## bare Ti(0001), Ru atom (in O2Ru; bonded to 2 O, and to 2 Ti of the surface) of reacted RuO4 (split into ORu (on Ti) and 3 × O (on Ti)), coverage 0.84 per nm²
r2SCAN ΔSCF on r2SCAN+rVV10 geometries results
remark: not checked against measurements; other products may be lower; less sure for a transition metal in a compound
shift in Ru 3d5/2 core ionisation energy (binding energy plus adsorbate-free surface work function) relative to ruthenium attached to 4 O in RuO<sub>4</sub> gas: -12.06 eV
Ru 3d5/2 binding-energy shift excluding final-state relaxation, with the pre-adsorption surface work function added (reference: Ru bonded to 4 O in gas-phase RuO<sub>4</sub>): -7.88 eV
final-state (FS) term of the Ru 3d5/2 CLS (ref. Ru bound to 4 O in RuO<sub>4</sub> gas, adsorbate-free surface WF added): -4.18 eV

## hydroxylated monoclinic HfO2(-111), with 2.3 terminal OH and 2.3 bridging OH per nm², Ru atom (bonded to 8 C) of intact adsorbed RuCpEt(CO)2, coverage 0.76 per nm²
r2SCAN ΔSCF on r2SCAN+rVV10 geometries results
remark: not checked against measurements; less sure for a transition metal in a compound
core-level Ru 3d5/2 binding-energy shift (relative to Ru bonded to 8 C in gaseous RuCpEt(CO)2): 0.01 eV
initial-state part of the Ru 3d5/2 shift (relative to Ru bonded to 8 C in gaseous RuCpEt(CO)2): 1.01 eV
final-state (screening) part of the Ru 3d5/2 shift (relative to Ru bonded to 8 C in gaseous RuCpEt(CO)2): -1.00 eV